| compound | case | theory | remark | result |
|---|---|---|---|---|
| surface reaction C2H4(ads) + O(ads) → CH2CH(ads) + OH(ads) on Ru(10-15) | - | r2SCAN+rVV10//rev-vdW-DF2 | not checked against measurements | ΔE_r (each adsorbed species calculated separately) 0.27 eV |
| bare Mo(110) | reaction Mo(C6H6)2 → C12H11Mo* + H* (by C-H scission) at a full inhibitor layer of acetic acid (bound by AcOH → C2H3O* + O* + ½ H2; 3.9 per nm²), 1.54 nm² cell | r2SCAN+rVV10 | not checked against measurements; a structure isn't fully relaxed | reaction energy to the adsorbed products, relative to the separated reactants 0.63 eV |